r2SCAN, for the best-conducting or the mean polarisation run on C6 F2 Rb3 (space group P-3m1, no. 164) finished: Epl of the lowest plasmon mode (best-conducting or average polarization) = 2.33 eV
r2SCAN+rVV10, for the best-conducting or the mean polarisation run on TeSe (space group P4/nmm) finished: Epl of the lowest plasmon mode (best-conducting or average polarization) = 4.18 eV
PBEsol, for the best-conducting or the mean polarisation run on Cu5 Rb3 Se5 (space group C222_1, no. 20), wavelength: 2480, thickness: 10 finished: Epl of the lowest plasmon mode (best-conducting or average polarization) = 1.81 eV
r2SCAN+rVV10, for the best-conducting or the mean polarisation run on Sc3Sb2S (space group P-3m1) (remark: above a zero of ε1 at 1.05 eV that is too damped to count) finished: Epl of the lowest plasmon mode (best-conducting or average polarization) = 16.97 eV
r2SCAN+rVV10, for the best-conducting or the mean polarisation run on Cu4 Ge3 Li7 Mg1 Si1 (space group P-42m, no. 111) finished: Epl of the lowest plasmon mode (best-conducting or average polarization) = 2.07 eV
r2SCAN, for the best-conducting or the mean polarisation run on RbBa3O2 (space group Cmcm) finished: Epl of the lowest plasmon mode (best-conducting or average polarization) = 2.05 eV
r2SCAN, for the best-conducting or the mean polarisation run on Dy4 Mg1 Ru1 (space group F-43m, no. 216) (remark: above a zero of ε1 at 0.76 eV that is too damped to count) finished: Epl of the lowest plasmon mode (best-conducting or average polarization) = 12.30 eV
r2SCAN+rVV10, for the best-conducting or the mean polarisation run on Br1 Hf1 K2 Te2 (space group P-3m1, no. 164) (remark: above a zero of ε1 at 1.24 eV that is too damped to count) finished: Epl of the lowest plasmon mode (best-conducting or average polarization) = 8.19 eV
r2SCAN, for the best-conducting or the mean polarisation run on Cu2 Mg1 (space group P6_3/mmc, no. 194) finished: Epl of the lowest plasmon mode (best-conducting or average polarization) = 11.10 eV
r2SCAN, for the best-conducting or the mean polarisation run on Ge3 La2 Se5 Te5 (space group Pmn2_1, no. 31), wavelength: 633, thickness: 10 (remark: above a zero of ε1 at 2.14 eV that is too damped to count) finished: Epl of the lowest plasmon mode (best-conducting or average polarization) = 16.57 eV
r2SCAN, for the best-conducting or the mean polarisation run on (NH4)4NbW4O15 (space group P-4) finished: Epl of the lowest plasmon mode (best-conducting or average polarization) = 1.99 eV
r2SCAN, for the best-conducting or the mean polarisation run on N3 Ta2 Zn3 (space group R-3m, no. 166) (remark: above a zero of ε1 at 2.82 eV that is too damped to count) finished: Epl of the lowest plasmon mode (best-conducting or average polarization) = 15.32 eV
r2SCAN, for the best-conducting or the mean polarisation run on Al15Si3P11 (space group Pmm2) finished: Epl of the lowest plasmon mode (best-conducting or average polarization) = 0.89 eV
r2SCAN, for the best-conducting or the mean polarisation run on Ni1 Pd1 Si2 (space group Pmc2_1, no. 26) (remark: above a zero of ε1 at 1.44 eV that is too damped to count) finished: Epl of the lowest plasmon mode (best-conducting or average polarization) = 20.20 eV
r2SCAN, for the best-conducting or the mean polarisation run on Cs1 Cu3 S2 Se1 (space group P4_2/mmc, no. 131) finished: Epl of the lowest plasmon mode (best-conducting or average polarization) = 1.95 eV
r2SCAN, for the best-conducting or the mean polarisation run on Ca1 Co1 H6 Mg1 (space group P4/nmm, no. 129) (remark: above a zero of ε1 at 0.38 eV that is too damped to count) finished: Epl of the lowest plasmon mode (best-conducting or average polarization) = 15.88 eV